Formula  Space group  System  Method  Remark  Result  measured
VSe2  -  ultrathin sheet  DFT-r2SCAN  doubtful  density of states within about 0.2 eV of the Fermi energy 0.380 states/eV per atom; degree of spin polarisation around EF 12.63 %; highest spin magnetic moment among all atomic sites 1.037 μ_B  -
FePtNi2  Pmma  +2.4% uniaxial strain along [100]  DFT-PBEsol  -  density of states within about 0.2 eV of the Fermi energy 0.796 states/eV per atom; degree of spin polarisation around EF -56.48 %; highest spin magnetic moment among all atomic sites 2.983 μ_B; strain energy 5.490 meV atom⁻¹; uniaxial normal stress (compression negative) 5.967 GPa  -
HfV2Nb2N5  R3m  -  LAK  doubtful: it includes the strain energy of another functional's geometry  enthalpy of formation -1.17 eV per atom  -
MgHf2O5  Cmcm  at 7.5 GPa  DFT-PBEsol  doubtful  reciprocal of the direction-averaged inverse hole effective mass 0.996 m₀  -
Cs2ZrF4Br2  P4/mmm  +1% uniaxial strain along [001]  DFT-PBE  doubtful  unit cell dimension c 12.46 Å  -
anatase-type ZrO2  I41/amd  -  DFT-PBEsol  -  enthalpy of formation -3.62 eV per atom  ZrO2 (monoclinic, P21/c): formation enthalpy = -1080 kJ/mol (298 K)
ordered W0.125Mo0.875  P2/m  +1.2% biaxial strain in the (100) plane  PET-MAD-S 1.6 (machine-learned potential)  -  strain energy 4.822 meV atom⁻¹; average in-plane normal stress (+ tensile, − compressive) 4.129 GPa  -
Al2GaNP2  P3m1  -  DFT-PBE  -  wavenumber of the lowest-lying optical phonon at the Brillouin zone centre (negative if imaginary) 86.67 cm^-1  -